W3Mo [Cm] by DFT (r2SCAN) => resistivity times mean free path along worst axis 10.1 ×10⁻¹⁶ Ω m²
Ti3NiRh2Ga3 [P-62m] by DFT (r2SCAN) => resistivity times mean free path along worst axis 170 ×10⁻¹⁶ Ω m²
Ca3Pt3Zn [Cmcm] by DFT (r2SCAN) => resistivity times mean free path along worst axis 25.6 ×10⁻¹⁶ Ω m²
ErRu2Si2 [I4/mmm] by DFT (r2SCAN) => resistivity times mean free path along worst axis 15.9 ×10⁻¹⁶ Ω m²
LaIrPtGa2 [P4/nmm] by DFT (r2SCAN) => resistivity times mean free path along worst axis 24.8 ×10⁻¹⁶ Ω m²
MgRu5Ga6 [Immm] by DFT (r2SCAN) => resistivity times mean free path along worst axis 31.7 ×10⁻¹⁶ Ω m²
Cu2Au4Zn [I4/mmm] by DFT (r2SCAN) => resistivity times mean free path along worst axis 15.7 ×10⁻¹⁶ Ω m²
Au5Zn2 [C2/c] by DFT (r2SCAN) => resistivity times mean free path along worst axis 16.9 ×10⁻¹⁶ Ω m²
YZrBi [I4/mmm] by r²SCAN+rVV10 => resistivity times mean free path along worst axis 41.2 ×10⁻¹⁶ Ω m²
Pd7Pt2Bi2 [Imm2] by DFT (r2SCAN) => resistivity times mean free path along worst axis 17.7 ×10⁻¹⁶ Ω m²
La2Pd5Cu2 [P4/mmm] by DFT (r2SCAN) => resistivity times mean free path along worst axis 24.1 ×10⁻¹⁶ Ω m²
Fe5Co3 [C2] by DFT (r2SCAN) => resistivity times mean free path along worst axis 11.0 ×10⁻¹⁶ Ω m², spin polarisation of current 71 %
NbNiAl [I4mm] by DFT (r2SCAN) => resistivity times mean free path along worst axis 15.1 ×10⁻¹⁶ Ω m²
MgPd6Au5 [Immm] by DFT (r2SCAN) => resistivity times mean free path along worst axis 14.2 ×10⁻¹⁶ Ω m²
La4Zn3In [R-3m] by DFT (r2SCAN) => resistivity times mean free path along worst axis 19.6 ×10⁻¹⁶ Ω m²
NbMoB3 [Cmcm] by DFT (r2SCAN) => resistivity times mean free path along worst axis 19.8 ×10⁻¹⁶ Ω m²
La2Co3Ru [Cm] by DFT (r2SCAN) => resistivity times mean free path along worst axis 35.7 ×10⁻¹⁶ Ω m²
Nb5O9 [P-1] by DFT (r2SCAN) => resistivity times mean free path along worst axis 126 ×10⁻¹⁶ Ω m², spin polarisation of current 66 %
UPdSn [P6_3/mmc] by DFT (r2SCAN) => resistivity times mean free path along worst axis 48.7 ×10⁻¹⁶ Ω m²
MgAu2Zn4 [P42/mnm] by DFT (r2SCAN) => resistivity times mean free path along worst axis 13.9 ×10⁻¹⁶ Ω m²
Sc13Mg3 [Amm2] by DFT (r2SCAN) => resistivity times mean free path along worst axis 53.2 ×10⁻¹⁶ Ω m², spin polarisation of current -23 %
BaPb3 [R-3m] by DFT (r2SCAN) => resistivity times mean free path along worst axis 34.5 ×10⁻¹⁶ Ω m²
CaYRhPd [P4mm] by DFT (r2SCAN) => resistivity times mean free path along worst axis 34.1 ×10⁻¹⁶ Ω m²
SrCaAuAl [Amm2] by DFT (r2SCAN) => resistivity times mean free path along worst axis 33.7 ×10⁻¹⁶ Ω m²
BaPt2SbAs [P21/m] by DFT (r2SCAN) => resistivity times mean free path along worst axis 66.6 ×10⁻¹⁶ Ω m²
SrRh6P4 [P-6m2] by DFT (r2SCAN) => resistivity times mean free path along worst axis 19.3 ×10⁻¹⁶ Ω m²
La2Pt3AuGa4 [P-4m2] by DFT (r2SCAN) => resistivity times mean free path along worst axis 28.3 ×10⁻¹⁶ Ω m²
SrCuMnSe3 [P2_1/m] by DFT (r2SCAN) => resistivity times mean free path along worst axis 83.8 ×10⁻¹⁶ Ω m², spin polarisation of current 86 %
TlCu4Se3 [P4/mmm] by DFT (r2SCAN) => resistivity times mean free path along worst axis 121 ×10⁻¹⁶ Ω m²
Zn17Ga2 [R-3m] by DFT (r2SCAN) => resistivity times mean free path along worst axis 13.8 ×10⁻¹⁶ Ω m²
Hf6RuSn2 [P-62m] by DFT (r2SCAN) => resistivity times mean free path along worst axis 39.4 ×10⁻¹⁶ Ω m²
PdCuSb2 [P-3m1] by DFT (r2SCAN) => resistivity times mean free path along worst axis 13.2 ×10⁻¹⁶ Ω m²